Computed values

rutile-type TiO₂ with 1 Zr substituted for Ti per 8 formula units (film orientation: (001), biaxial strain: +2%, SG: C2, axes: ideal rutile cell, a ≤ b) was studied in LDA (remark: not checked against measurements; functionals disagree on how polar it is; undoped rutile TiO2 comes out much too soft; includes local shifts around the defects), where its average polar shift of Ti in the a direction equals 0.015 Å, its average polar displacement of Ti along b equals 0.015 Å and its mean polar off-centring of titanium along the c axis equals 0.000 Å.
An H atom (of a hydroxyl; nearest O at 0.997 and 1.62 Å; its O has Ga at 1.84 Å (which has 4 O), In at 2.17 Å (6 O)) at interstitial H (charge +1; as a hydroxyl; nearest metals Zn at 2.4 Å, Ga at 2.4 Å, In at 2.7 Å, Zn at 3.1 Å and In at 3.1 Å) in amorphous In-Ga-Zn-O (In:Ga:Zn = 1:3:2) was studied in r²SCAN (remark: such values missed their lab check, which had only other elements; a learned potential made the glass), where its ²H quadrupole coupling C_Q (eQV_zz/h) equals 0.196 MHz and its quadrupolar asymmetry equals 0.05.